At the r²SCAN level, Cd substituting for Ga (next to 2 As and 2 P) in Ga3Al4PAs6 (space group Cm) (1 in 6) shows a lattice constant a of 13.29 Å, a lattice constant b of 3.992 Å, a lattice constant c of 12.09 Å, a mean distance from the doped site to its 4 nearest neighbours of 2.582 Å and a change in volume per atom of 1.508 %.

At the PET-OMat-S (machine-learned potential) level, the aluminum indium selenide AlIn7Se8 (space group Cm, no. 8) (remark: doubtful: it includes the strain energy of another functional's geometry) shows an energy of mixing from InSe and AlSe in the P63/mmc structure of 3.632 meV/atom.

At the M08-SO level, RbTlI2 (space group R-3m) shows a computed band gap of 5.4 eV.

At the MN15-L level, a neutral missing Al atom (site 2 of 3) in Al3In3N4P2 (space group P1, no. 1) (24 atoms/cell) shows a net spin moment of the cell of 1 μB and a largest spin moment on one atom of 0.284 μB.

At the r2SCAN+rVV10 level, the (100) surface plane of Sr3Au2In7 intermetallic (space group C2/m, no. 12) (15.0 Å thin film) (remark: doubtful) shows a density of states within about 0.2 eV of the Fermi level of 0.452 states/eV per atom.

At the HSEsol level, the (11-20) surface plane of vanadium boride VB3 (space group R-3m, no. 166) (4.4 Å thin film) shows a density of states within about 0.2 eV of the Fermi level of 0.213 states/eV per atom.

According to AM05, F incorporated on the O sublattice (site 2 of 4) in monoclinic CoBa2Si2O7 (1 out of 28) has a computed gap between filled and empty levels of 0.000 eV.

At the r²SCAN level, neutral Cu in an interstitial position in magnesium zinc oxide MgZnO2 (space group P6_3mc, no. 186) (32-atom supercell, referenced to the pure elements) shows a defect formation energy of 4.3 eV.

According to r2SCAN-L, RhAgP2O8 (space group C2/m) has a density of states within about 0.4 eV of the Fermi level of 0.476 states/eV per atom, a spin polarisation near the Fermi level of -12.00 % and a largest spin moment on one atom of 0.323 μB.

At the GGA-PBEsol level, FeCo3Pd2 (space group P-3m1) shows a volume of 12 Å³/atom.

At the SevenNet-0 (machine-learned potential) level, Sc2N (space group R-3m) shows a volume of 16 Å³/atom.

At the LDA level, Sb incorporated on the S sublattice (site 1 of 2) in gallium aluminum sulfide GaAlS3 (space group R32, no. 155) (1 out of 24) shows a computed gap between filled and empty levels of 0.028 eV.

At the GGA-PBEsol level, the (10-11) surface plane of WRh3 intermetallic (space group P6_3/mmc, no. 194) (15.9 Å thin film) shows a density of states within about 0.2 eV of the Fermi level of 0.896 states/eV per atom.

According to r2SCAN+SOC, the (110) surface plane of ScAu intermetallic (space group Pm-3m, no. 221) (4.7 Å thin film) (remark: doubtful: it includes the strain energy of another functional's geometry) has a surface energy of 1.2 J/m2.

According to HSE, Sn incorporated on the Zr sublattice in zirconium monosulfide (space group I4_1md, no. 109) (1 out of 18) has a computed gap between filled and empty levels of 0.073 eV.

At the GGA-PBEsol level, the (010) surface plane of barium bismuth niobium oxide Ba2BiNbO6 (space group C2/m, no. 12) (6.0 Å thin film) shows a surface energy of 0.5 J/m2.

According to r²SCAN, the (10-10) surface of ScAgSe2 (space group P-3m1) (16.7 Å film) has a surface energy of 0.6 J/m2.

At the GGA-PBEsol level, the (11-20) surface of Ti2GaN (space group R3m) (5.9 Å film) shows a work function of 3.3 eV.

At the PET-OMat-S (machine-learned potential) level, MgIr2Zn6 (space group R-3m) shows an elastic constant C44 of 47.60 GPa, a Poisson's ratio (Hill average) of 0.301, a longitudinal speed of sound in a polycrystal of 4.500 km/s, a transverse speed of sound in a polycrystal of 2.400 km/s and an elastic Debye temperature of 327.6 K.

According to GGA-PBEsol, Y substituting for Ba in BaMn2As2 (space group I4/mmm) (1 in 5) has a density of states within about 0.4 eV of the Fermi level of 0.697 states/eV per atom, a net spin moment of the cell of 0.000 μB and a largest spin moment on one atom of 3.275 μB.

At the r²SCAN level, vanadium incorporated on the Mn sublattice in MoMnFeAl intermetallic (space group P4mm, no. 99) (1 out of 8) shows a density of states within about 0.4 eV of the Fermi level of 0.534 states/eV per atom.

At the mBEEF level, the (100) surface plane of barium magnesium yttrium oxide BaMgY2O5 (space group Immm, no. 71) (5.6 Å thin film) (remark: doubtful: it includes the strain energy of another functional's geometry) shows a surface energy of 1.3 J/m2.

At the PBEsol+SOC level, SmCu2In (space group Fm-3m) (remark: not the ground state) shows a computed band gap of 0.0 eV.

According to PET-OMat-S (machine-learned potential), the (10-10) surface plane of magnesium nickel arsenide Mg2Ni3As (space group P6_3/mmc, no. 194) (12.9 Å thin film) has a surface energy of 1.4 J/m2.

At the MS0 level, a neutral Ni interstitial in Pd4NiAlP (space group P4/mmm) (28-atom cell, from the pure elements) (remark: doubtful: it includes the strain energy of another functional's geometry) shows a defect formation energy of 1.8 eV.

At the TPSS level, the (010) surface plane of iridium antimonide IrSb2 (space group P2_1/c, no. 14) (9.8 Å thin film) shows a work function of 4.7 eV.

According to GGA-PBEsol, neutral O in an interstitial position in scandium rhodium nickel boride ScRhNi2B (space group P4/mmm, no. 123) (30 atoms/cell) has a density of states within about 0.4 eV of the Fermi level of 0.507 states/eV per atom.

At the HSE level, NbZrSe3Te (space group Pm, no. 6) shows a density of states within about 0.4 eV of the Fermi level of 0.411 states/eV per atom.

At the r²SCAN level, C substituting for N in Sr4N2HBr (space group R-3m) (1 in 8) shows a net spin moment of the cell of 1 μB and a largest spin moment on one atom of 0.644 μB.

According to HSE, Pb5STe3Se (space group Imm2, no. 44) has a mean distance from Te to its 6 nearest neighbours of 3.221 Å.

At the GGA-PBEsol level, the (010) surface plane of rubidium sodium iodide RbNa4I5 (space group C2/m, no. 12) (4.6 Å thin film) shows an ionization energy of 5.6 eV.

At the GGA-PBEsol level, Al incorporated on the Ga sublattice in Y2IrGa3 intermetallic (space group P6_3/mmc, no. 194) (1 out of 18) shows a substitution energy of 0.0 eV.